Calculated properties

IrBe4Cd3Sn8P16 (#82) by r2SCAN meta-GGA => maximum on-site magnetic moment 0.48 μB, saturation magnetization 0.00 T, E(lowest non-FM order) − E(FM) -39 meV per magnetic atom